formula, symmetry, case, theory, electronic DOS in a window of about ±0.4 eV centered on the Fermi energy [states/eV per atom]
Mo-Rh-Al-Ni compound Mo4Rh2AlNi, "P4/mmm, no. 123", -, r2SCAN+rVV10, 0.708
Sr-Mg-Zn compound Sr4MgZn3, "Pmm2, no. 25", "Ca-on-Sr substitution (next to 7 Zn), 1 in 16", DFT-r2SCAN, 0.841